When Nb2 O7 U1 in Cmcm is calculated with r2SCAN+U, the mean Bader atomic volume of uranium is 16.5 Å3, the mean Bader atomic volume of niobium is 9.3 Å3 and the mean Bader atomic volume of oxygen is 13.6 Å3.